First-principles data

At the r²SCAN+rVV10 level, V3Tc3MnRu [R-3m] shows a formation energy from the elements of -0.3 eV/atom. According to HSE06 hybrid DFT, Na5HfP3 [P21/c] has a formation energy from the elements of -0.7 eV/atom. According to r2SCAN meta-GGA, Ca2Cu5Co4AuGe4O24 [P2/m] has a formation energy from the elements of -1.4 eV/atom. At the r2SCAN meta-GGA level, Sr3NiPt5 [P-3m1] shows a formation energy from the elements of -0.8 eV/atom. According to r2SCAN meta-GGA, LiCa6Ni3O12 [R-3] has a formation energy from the elements of -2.3 eV/atom. According to r2SCAN meta-GGA, MgFeGa [Pmma] has a formation energy from the elements of -0.1 eV/atom. At the r2SCAN meta-GGA level, Co3Si [Fm-3m] shows a formation energy from the elements of -0.2 eV/atom. At the r2SCAN meta-GGA level, WCu3 [P1] shows a formation energy from the elements of 0.1 eV/atom. At the r²SCAN+rVV10 level, CuZnCoFeS4 [Pc] shows a formation energy from the elements of -0.6 eV/atom. At the r2SCAN meta-GGA level, CrAgAl2 [Pmm2] shows a formation energy from the elements of -0.1 eV/atom. At the r²SCAN+rVV10 level, YRhOsS5 [P-1] shows a formation energy from the elements of -1.1 eV/atom. At the r2SCAN meta-GGA level, RaRuO3 [Pm-3m] shows a formation energy from the elements of -1.9 eV/atom. According to r2SCAN meta-GGA, SrRh2Se4 [Pmmn] has a formation energy from the elements of -1.0 eV/atom. According to r2SCAN meta-GGA, hexagonal CaAl2O4 has a formation energy from the elements of -3.3 eV/atom. Experimentally, CaAl2O4 (P21/c) has a formation enthalpy of -556.18 kcal/mol (298 K). At the r2SCAN meta-GGA level, Ra5Pb2Te4 [R-3m] shows a formation energy from the elements of -1.6 eV/atom. At the r²SCAN+U level, LaMo2O6 [Pc] shows a formation energy from the elements of -2.5 eV/atom. At the r²SCAN+rVV10 level, defect chalcopyrite ZnGa2Te4 shows a formation energy from the elements of -0.4 eV/atom. According to r²SCAN+U, Fe6AlTi4O16(AsO4) [C2] has a formation energy from the elements of -2.3 eV/atom. At the r²SCAN+rVV10 level, NiSi2Se5F [P1] shows a formation energy from the elements of -0.8 eV/atom. At the r2SCAN meta-GGA level, Ta12O11 [P4/mmm] shows a formation energy from the elements of -2.0 eV/atom. According to r2SCAN meta-GGA, MgFeAg2 [I4/mmm] has a formation energy from the elements of 0.1 eV/atom. At the r2SCAN meta-GGA level, SrAg5Bi3 [P-3] shows a formation energy from the elements of -0.1 eV/atom. According to r2SCAN meta-GGA, SrNi2C2 [Pm] has a formation energy from the elements of 0.0 eV/atom. According to r2SCAN meta-GGA, Ni3Pt [P63/mmc] has a formation energy from the elements of -0.1 eV/atom. According to r²SCAN+U, CaCu3O4 [P4/mmm] has a formation energy from the elements of -1.4 eV/atom. According to r2SCAN meta-GGA, SrCoMnN2 [R3] has a formation energy from the elements of -0.6 eV/atom. At the r2SCAN meta-GGA level, Cs5KAsI3 [P3m1] shows a formation energy from the elements of -1.2 eV/atom. At the r2SCAN meta-GGA level, Ca2TiReO6 [P21/c] shows a formation energy from the elements of -2.9 eV/atom. At the r2SCAN meta-GGA level, TmSc3O6 [Ibca] shows a formation energy from the elements of -3.9 eV/atom. At the r2SCAN meta-GGA level, Ti3OsIr [I4mm] shows a formation energy from the elements of -0.8 eV/atom. According to DFT (PBEsol), BeCrN2 [R3m] has a formation energy from the elements of -0.8 eV/atom. At the r2SCAN meta-GGA level, Mn4Pt2Cu2N [P4/mmm] shows a formation energy from the elements of -0.5 eV/atom.